First-principles data

According to DFT (r2SCAN), Mn4Rh5Zn (space group P4/mmm) has a mean Bader charge (Mn) of 0.82 e, a mean Bader charge (Rh) of -0.74 e and a mean Bader charge (Zn) of 0.42 e.

At the DFT (r2SCAN) level, CoGeS (space group P2₁) shows a mean Bader charge (Co) of 0.23 e, a mean Bader charge (Ge) of 0.41 e and a mean Bader charge (S) of -0.64 e.

According to DFT (r2SCAN), Eu3Rh4Al12 (space group P63/mmc) has a log moment slope with log volume of 0.01 and a hydrostatic bulk modulus of 113 GPa.

According to r2SCAN+U+rVV10, KPbCrCl₆ (space group P312) has a distance to the next valence band of its spin of 0.06 eV.